formula	system	functional	remark	Si 2p E<sub>B</sub>(defective) − E<sub>B</sub>(pristine) in the initial-state picture for an atom 1.2 Å from the defect centre [eV]	Si 2p E<sub>B</sub>(defective) − E<sub>B</sub>(pristine) in the initial-state picture for an atom 2.8 Å from the defect centre [eV]	Si 2p E<sub>B</sub>(defective) − E<sub>B</sub>(pristine) in the initial-state picture for an atom 3.0 Å from the defect centre [eV]	initial-state Si 2p core-level binding-energy shift relative to the perfect crystal (single atom 3.1 Å from the defect center, lower value of the 2 inequivalent sites at that distance) [eV]	initial-state Si 2p core-level binding energy shift relative to the pristine crystal for an atom 3.1 Å from the defect center (higher value of 2 inequivalent site types at that distance) [eV]	Si 2p E<sub>B</sub>(defective) − E<sub>B</sub>(pristine) in the initial-state picture for an atom 3.2 Å from the defect centre [eV]
diamond cubic silicon	Ge-O pair (Ge<sub>Si</sub>–O<sub>i</sub>), defect charge of 0	r²SCAN	such values missed their lab check; one k-point can split like atoms by about 0.3 eV; the frozen core may make Si's shifts 10 to 20% too large	0.31	0.26	0.10	-0.20	0.10	-0.20